Calculated properties

With DFT-HSE06, we obtain for Na3InCl6 [No. 146] (at a pressure of 3 GPa) a volume of 23 Å³ per atom. Calculations on Ag2MgGeS2Se2 [Fmm2] with DFT-HSE06 yield a calculated band gap of 1.4 eV. With SevenNet-l3i5 (machine-learned potential), we obtain for Cd3Zn4Te7 [No. 8] a lowest optical phonon at the zone centre (negative if imaginary) of 30.82 cm⁻¹. With DFT-r2SCAN, we obtain for ZnTi2O4 [Fd-3m] (+2% biaxial strain in the (111) plane) a lattice constant a of 8.507 Å, a density of 4.864 g/cm³, a mean distance to the nearest neighbour of 1.994 Å, a shortest distance from O to its first shell of neighbours of 1.970 Å, a longest distance from O to its first shell of neighbours of 2.060 Å and a strain normal to the (111) plane of -2.376 %.